crystal; space group; system; method; remark; result; measured
Pt-Zn compound PtZn2; Fm-3m, No. 225; -; PBE; -; mean atomic volume 17.8 Å³ per atom; -
molybdenum manganese phosphide MoMnP2; P-3m1, No. 164; on the lattice of CrMnP2; PBEsol; -; calculated energy band gap 0.00 eV; -
zinc indium aluminum oxide Zn3InAlO6; R3m, No. 160; -2% biaxial strain in the (0001) plane; LDA; -; calculated energy band gap 1.23 eV; -
strontium niobium titanium oxide Sr2NbTiO6; P4/mmm, No. 123; +1% biaxial strain in the (001) plane; r2SCAN; -; mean atomic volume 12.8 Å³ per atom; -
Th2CeO6; Immm; +1.6% uniaxial strain along [001]; r2SCAN+D4; doubtful; hole eff. mass (directional harmonic avg.) 1.301 m0; -
MgO; Fm-3m; -; r2SCAN; -; "a-axis length 4.195 Å; density 3.627 g/cm^3; mean nearest-neighbour distance 2.097 Å"; a = 4.2 Å (fcc), density = 3.579 g/cm³ (rock salt, 293 K, bulk density)
ZnHgSeTe; Pmm2, No. 25; -; Stillinger-Weber (force field); -; compression modulus 56 GPa; -
Sn3GeO8; I-42m, No. 121; -; PBE; doubtful: the result may have an error that comes from the set-up or the analysis; average distance from the Sn site to its first coordination shell 2.127 Å; -
Mg4SnSiO8; P2/m, No. 10; -; PBE; -; "density 4.271 g/cm^3; mean nearest-neighbour distance 1.960 Å; a-axis length 5.130 Å; length of lattice vector b 2.974 Å; cell parameter along the c axis 9.485 Å; lattice parameter β (conventional cell) 92.32 °"; -
CoFe; Cmmm; +4.5% uniaxial strain along [100]; PBE; -; "density of states within about 0.2 eV of the Fermi energy 0.909 states/eV per atom; average band velocity magnitude at EF 3.644 10⁵ m/s; spin polarization near the Fermi level -64.43 %; largest local spin magnetic moment μ_spin 2.590 Bohr magnetons"; unstrained Fe0.5Co0.5 (alloy): ordered moment = 2.9 μB (for Fe, neutron diffraction)
YInTe2Cl2; -; two-dimensional structure, +1.2% biaxial strain in its plane; HSE06; doubtful; VBM depth below vacuum 6.33 eV; -
yttrium indium nitride YInN2; R-3m, No. 166; -; LDA; -; hole eff. mass (directional harmonic avg.) 0.624 m0; -
ScInGa2Al2N6; Cm, No. 8; -; HSEsol; -; calculated smallest valence-to-conduction band gap at the same k-point 3.307 eV; -
Sn4GeS5Se5; P3m1, No. 156; -3% uniaxial strain along [11-20]; PBE+D3(BJ); -; calculated energy band gap 0.00 eV; -
Sb4P3I3; Pm, No. 6; at 4 GPa; WC; -; density of states within about 0.4 eV of the Fermi energy 0.274 states/eV per atom; -
SnGe3Si2N8; Pm; +4.5% shear strain between [001] and [010]; PBE; -; calculated energy band gap 2.00 eV; -
copper nickel fluoride CuNiF4; Cmmm, No. 65; -; PBE; doubtful; first-shell F bond distance (max.) 2.103 Å; -
Zn3S2Se; Cm; -2.4% uniaxial strain along [100], other dimensions held; PBEsol; -; "hole eff. mass (directional harmonic avg.) 0.366 m0; strain energy per atom 5.019 meV per atom; uniaxial tensile stress (negative in compression) -3.120 GPa"; -
Cd2SSe; P3m1, No. 156; +3% uniaxial strain along [0001]; Stillinger-Weber (force field); -; mean atomic volume 26.7 Å³ per atom; -
As; Pm-3m; -; PBEsol; doubtful; density of states within about 0.2 eV of the Fermi energy 0.422 states/eV per atom; -
CsHClF; Ima2, No. 46; -1% biaxial strain in the (010) plane; PBEsol; -; mean atomic volume 23.8 Å³ per atom; -
cubic Laves phase Au2Na; -; on the lattice of Au2Bi; PBEsol; -; "Poisson's ratio (Voigt–Reuss–Hill average) 0.330; polycrystalline longitudinal sound velocity 2.955 km s⁻¹; speed of sound (shear waves, polycrystal) 1.487 km s⁻¹; Debye temperature from elastic constants 180.3 K"; -
beryllium yttrium niobium silicide Be2YNbSi2; P-3m1, No. 164; -1% biaxial strain in the (0001) plane; PBEsol; -; mean atomic volume 14.4 Å³ per atom; -
HgAsSe2; R-3m, No. 166; -; PBEsol+D3(BJ); -; "density of states within about 0.2 eV of the Fermi energy 0.441 states/eV per atom; average band velocity magnitude at EF 7.877 10⁵ m/s"; -